r²SCAN run on In-Zn-O in the amorphous phase (In:Zn at. ratio 2:1), O atom (bonded to 3 In and 1 Zn; 2.58 Å from the defect) at interstitial H (charge -1; as a hydroxyl; nearest metals Zn at 2.5 Å, Zn at 2.6 Å, In at 2.7 Å, In at 2.8 Å and In at 2.9 Å) (remark: such values missed their lab check; a learned potential made the glass; metals trap two of the electrons, and in HSE06 such forms are almost never as stable as charge +1; includes a lasting rearrangement of the glass) finished: oxygen-17 quadrupolar coupling C_Q = 3.39 MHz, quadrupolar asymmetry parameter ηQ = 0.24
r2SCAN with semicore states run on In-Zn-O in the amorphous phase (In:Zn at. ratio 1:5), O atom (bonded to 1 In and 3 Zn at 1.88 to 2.15 Å), pristine structure from quench run 4 (remark: such values missed their lab check; a learned potential made the glass; the sign means little, as η is near 1) finished: oxygen-17 quadrupolar coupling C_Q = -1.95 MHz
r²SCAN run on In-Ga-O in the amorphous phase (In:Ga at. ratio 1:2), O atom (bonded to 1 In and 2 Ga; 3.26 Å from the defect) at interstitial H (charge -1; as a hydroxyl; nearest metals Ga at 2.5 Å, Ga at 2.6 Å, In at 2.9 Å, In at 3.1 Å and Ga at 3.3 Å) (remark: such values missed their lab check; a learned potential made the glass; it may ionize in a larger cell; metals trap two of the electrons, and in HSE06 such forms are almost never as stable as charge +1) finished: oxygen-17 quadrupolar coupling C_Q = 4.23 MHz, quadrupolar asymmetry parameter ηQ = 0.55
r²SCAN run on a-InGaZnO (In:Ga:Zn = 4:1:1), O atom (bonded to 3 In; to 4 In without the defect; 3.64 Å from the defect) at an O vacancy holding one H (charge -1; as H on metal; the missing O was bonded to 4 In; nearest metals In at 1.6 Å, In at 2.0 Å, In at 2.3 Å, In at 2.7 Å and In at 3.8 Å) (remark: such values missed their lab check; a learned potential made the glass; it may ionize in a larger cell; metals trap two of the electrons, and in HSE06 such forms are almost never as stable as charge +1; the sign means little, as η is near 1) finished: oxygen-17 quadrupolar coupling C_Q = 3.82 MHz, quadrupolar asymmetry parameter ηQ = 0.92
r²SCAN run on In-Zn-O in the amorphous phase (In:Zn at. ratio 5:1), O atom (bonded to 3 In and 1 Zn; 3.51 Å from the defect) at an O vacancy holding one H (charge -1; as H on metal; the missing O was bonded to 4 In; nearest metals In at 1.7 Å, In at 2.4 Å, In at 2.4 Å, In at 2.8 Å and Zn at 3.4 Å) (remark: such values missed their lab check; a learned potential made the glass; metals trap two of the electrons, and in HSE06 such forms are almost never as stable as charge +1) finished: oxygen-17 quadrupolar coupling C_Q = -1.32 MHz, quadrupolar asymmetry parameter ηQ = 0.33
r²SCAN run on a-InGaZnO (In:Ga:Zn = 2:3:1), O atom (bonded to 2 In and 1 Ga; 2.82 Å from the defect) at an O vacancy holding one H (charge -1; as H on metal; the missing O was bonded to 2 In, 1 Ga and 1 Zn; nearest metals In at 1.7 Å, Zn at 2.2 Å, Ga at 2.3 Å, In at 3.1 Å and Ga at 3.4 Å) (remark: such values missed their lab check; a learned potential made the glass; it may ionize in a larger cell; metals trap two of the electrons, and in HSE06 such forms are almost never as stable as charge +1; the sign means little, as η is near 1) finished: oxygen-17 quadrupolar coupling C_Q = 4.93 MHz, quadrupolar asymmetry parameter ηQ = 0.95
r²SCAN run on a-InGaZnO (In:Ga:Zn = 5:1:6), O atom (bonded to 2 In and 2 Zn; 3.01 Å from the defect) at an O vacancy with one H 2.7 Å away (charge -1; as H on metal; the missing O was bonded to 1 In and 3 Zn; the metals nearest to the vacant site are Zn at 1.6 Å, Zn at 1.8 Å, In at 2.0 Å, Zn at 2.2 Å and Zn at 3.1 Å) (remark: such values missed their lab check; a learned potential made the glass; it may ionize in a larger cell; metals trap two of the electrons, and in HSE06 such forms are almost never as stable as charge +1) finished: oxygen-17 quadrupolar coupling C_Q = 2.12 MHz, quadrupolar asymmetry parameter ηQ = 0.41
r²SCAN run on amorphous Ga-Zn oxide (Ga:Zn = 1:2), O atom (bonded to 3 Zn; 3.89 Å from the defect) at interstitial H (charge -1; as H on metal; nearest metals Zn at 1.6 Å, Zn at 1.7 Å, Zn at 2.0 Å, Zn at 2.7 Å and Zn at 3.4 Å) (remark: such values missed their lab check; a learned potential made the glass; usually not the lowest form at this charge; the sign means little, as η is near 1) finished: oxygen-17 quadrupolar coupling C_Q = 3.99 MHz, quadrupolar asymmetry parameter ηQ = 0.92